rutile SnO2 [P4_2/mnm], under uniaxial strain of +2% in the [100] direction, other dimensions fixed; PBEsol (remark: doubtful); elastic strain energy: 3.012 meV per atom